Simulation summary

- CsIn3LiSc (P4/nmm): r2SCAN+rVV10, for its lowest face surface formation energy per unit area 0.12 J/m², work function 2.22 eV